Computed values

When SrAcGaTiO6(100) [P4_2/mmc] is calculated with r²SCAN, the surface formation energy is 1.5 J/m2.
When ZrNb9(121) [P4/m] is calculated with r²SCAN, the surface formation energy is 2.1 J/m2.
When the (112) surface of Be2TeSe [P-4m2] is calculated with r²SCAN+rVV10, the surface formation energy is 0.6 J/m2.
When Sc3As2Se(105) [Immm] is calculated with r²SCAN, the surface formation energy is 0.8 J/m2.
When ZnGa2SnN4(111) [I-42m] is calculated with r²SCAN (remark: may be polar), the surface formation energy is 1.9 J/m2.
When Ga3OCl5(100) [P2_1/c] is calculated with r²SCAN+rVV10, the surface formation energy is 0.1 J/m2.
We ran r²SCAN+D4 on (BF3)(SOF2)(CF4)2(1-10) [P1] and found that its surface formation energy is 0.1 J/m2.
We ran r²SCAN on Li3MgHf12N16(001) [C2/m] and found that its surface formation energy is 1.5 J/m2.
We ran r²SCAN+rVV10 on La2RuN3(041) [C2/c] and found that its surface formation energy is 1.3 J/m2.
We ran r²SCAN+rVV10 on the (221) surface of Ag2CdSiTe3S [Cm] and found that its surface formation energy is 0.4 J/m2.
When WO3(100) [P2/c] is calculated with r²SCAN (remark: perhaps lowered by a distortion), the surface formation energy is 0.7 J/m2.
We ran r²SCAN on MnFeSi2(021) [P2_1] and found that its surface formation energy is 1.9 J/m2.
We ran r²SCAN+rVV10 on CsHfO2F(112) [P4/mmm] and found that its surface formation energy is 0.7 J/m2.
We ran r²SCAN+rVV10 on the (11-21) surface of Mo2Tc [P-3m1] and found that its surface formation energy is 3.5 J/m2.
When Bi4Ru3IrO14(10-11) [R-3m] is calculated with r²SCAN, the surface formation energy is 0.9 J/m2.
We ran r²SCAN+rVV10 on Sc4SbTe3(100) [I4/mmm] and found that its surface formation energy is 0.6 J/m2.
We ran r²SCAN on SrCaHgSn(112) [P4/nmm] and found that its surface formation energy is 0.6 J/m2.
We ran r²SCAN+rVV10 on the (110) surface of tetragonal SrTiO3 [I4/mcm] and found that its surface formation energy is 1.6 J/m2.
We ran r²SCAN+rVV10 on ordered K0.5Li0.5C(101) [Pnma] and found that its surface formation energy is 0.5 J/m2.
When Na5Ca3Pd(10-10) [P-62m] is calculated with r²SCAN, the surface formation energy is 0.3 J/m2.
We ran r²SCAN on SiTe2O8(100) [P-1] and found that its surface formation energy is 1.0 J/m2.
We ran r²SCAN on NiAlSi(100) [P4/nmm] (spin-restricted) and found that its surface formation energy is 1.7 J/m2.
When the (001) surface of HfWRe2N6 [Cmcm] is calculated with r²SCAN (remark: may be polar), the surface formation energy is 3.2 J/m2.
We ran r²SCAN+rVV10 on Cs2PdP2(010) [Cmcm] and found that its surface formation energy is 0.3 J/m2.
We ran PBEsol on the (13-1) surface of Ag3In8Ga [C2] and found that its surface formation energy is 0.6 J/m2.
We ran r²SCAN+rVV10 on CuGaSi2As4(211) [I-4] and found that its surface formation energy is 1.0 J/m2.
When Hg2GeSe4(101) [Fddd] is calculated with r²SCAN+rVV10, the surface formation energy is 0.2 J/m2.
When Pb4Bi3(11-21) [P6_3/m] is calculated with r²SCAN+rVV10, the surface formation energy is 0.5 J/m2.
When Cs2OTe2(001) [Cc] is calculated with r²SCAN+rVV10 (remark: may be polar), the surface formation energy is 0.3 J/m2.
We ran r²SCAN on the (112) surface of YZrPd6 [P4/mmm] and found that its surface formation energy is 1.7 J/m2.
When ordered MoTe1.5Se0.5(0001) [P6_3/mmc] is calculated with r²SCAN+rVV10, the surface formation energy is 0.2 J/m2.
When Tl3AsS3(0001) [R3m] is calculated with r²SCAN+rVV10, the surface formation energy is 0.3 J/m2.